Calculated properties

formula; space group; case; functional; remark; result
wurtzite magnesium sulfide; P6_3mc, No. 186; +0.8% (0001) biaxial strain; DFT-PBEsol; -; "strain energy per atom 0.748 meV/atom; mean in-plane stress σ∥ (positive = tensile) 0.666 GPa"
CuAlTi2O6; R3, No. 146; +1.2% (0001) biaxial strain; rigid-ion Morse (force field); -; "strain energy per atom 3.777 meV/atom; mean in-plane stress σ∥ (positive = tensile) 5.213 GPa"
Ge2As2Te5; P-3m1, No. 164; -1% (0001) biaxial strain; rev-vdW-DF2; -; "strain energy per atom 1.562 meV/atom; mean in-plane stress σ∥ (positive = tensile) -0.897 GPa"
ZrWN2; P-6, No. 174; -1.5% (10-10) biaxial strain; MACE-MPA-0 (machine-learned potential); -; "strain energy per atom -2.375 meV/atom; mean in-plane stress σ∥ (positive = tensile) -1.232 GPa"
fluorite-type cobalt disilicide; -; -0.8% (001) biaxial strain; GFN1-xTB (tight binding); -; "strain energy per atom 0.888 meV/atom; mean in-plane stress σ∥ (positive = tensile) -1.247 GPa"
IrIn6Si2O8; Fm-3m, No. 225; -1.2% (001) biaxial strain; DFT-PBE; -; "strain energy per atom 1.775 meV/atom; mean in-plane stress σ∥ (positive = tensile) -1.332 GPa"
RuNiAl2; P4/mmm, No. 123; +2% biaxial strain in (110), no Poisson relaxation; PET-MAD-S 1.6 (machine-learned potential); -; "strain energy per atom 12.96 meV/atom; mean in-plane stress σ∥ (positive = tensile) 7.872 GPa"
PdNiAu2Sn4; P-3m1; +2.4% biaxial strain in the (0001) plane, other dimensions held; MACE-MPA-0 (machine-learned potential); -; "strain energy per atom 13.28 meV/atom; mean in-plane stress σ∥ (positive = tensile) 3.908 GPa"
InFe3O6; R3, No. 146; -2% (0001) biaxial strain; SevenNet-l3i5 (machine-learned potential); -; "strain energy per atom 8.700 meV/atom; mean in-plane stress σ∥ (positive = tensile) -6.200 GPa"
Co4GeSi3; P2_1, No. 4; +2.25% shear, axes [100] and [010]; GFN1-xTB (tight binding); -; "strain energy per atom 1.226 meV/atom; shear stress component 1.479 GPa"
In3AlSb3As; Pm, No. 6; +1.2% axial strain in the [010] direction; PBE+D3(BJ); -; "strain energy per atom 0.820 meV/atom; σ_uniaxial (tensile > 0) 0.691 GPa"
Sb2Se2Te; R-3m, No. 166; +3% (0001) biaxial strain; MACE-MPA-0+D3(BJ) (machine-learned potential); -; "strain energy per atom 9.210 meV/atom; mean in-plane stress σ∥ (positive = tensile) 1.732 GPa"
Ba3ZrTi2O9; P4mm, No. 99; +1% axial strain in the [100] direction; rigid-ion Morse (force field); doubtful; "strain energy per atom 0.912 meV/atom; σ_uniaxial (tensile > 0) 2.121 GPa"
calcite-type GaBO3; R-3c; +1% biaxial strain in the (10-10) plane; DFT-r2SCAN; -; "strain energy per atom 2.085 meV/atom; mean in-plane stress σ∥ (positive = tensile) 3.830 GPa"
SiSn; P63mc; +2% uniaxial strain along [1-100]; DFT-r2SCAN; -; "strain energy per atom 3.762 meV/atom; σ_uniaxial (tensile > 0) 2.225 GPa"
cotunnite-type calcium hydride; -; -1.6% (010) biaxial strain; PET-OMat-S (machine-learned potential); -; "strain energy per atom 2.052 meV/atom; mean in-plane stress σ∥ (positive = tensile) -1.702 GPa"